Calculated properties

formula & system & functional & remark & result \\
\hline
Al–acac bond scission (Al(acac)(CH3)* → Al(CH3)* + acac*) over Al/Sc-terminated Al3Sc(111) & acac: acetylacetonate & r2SCAN+rVV10//rev-vdW-DF2 & this method puts whole depositions too far uphill & reaction energy (each species adsorbed separately) 0.09 eV \\
amorphous Si3N4 with 4.3 NH2 and 4.3 NH per nm² & reaction NH2* + BuSH → SBu* + NH3 (BuSH = butanethiol), 1.16 nm² cell & ωB97M-V//r2SCAN+rVV10 & not checked against measurements; its edge-sharing tetrahedra may be unusually reactive; one patch of a glass that a learned potential made; the slab has a lower form & reaction energy (from the separated reactants to the adsorbed products) -0.75 eV; reaction energy (from the separated reactants to the separated products) -0.20 eV; reaction energy (from the separated reactants to the separated products, with the surface annealed) -0.36 eV; desorption energy of the gaseous product 0.55 eV \\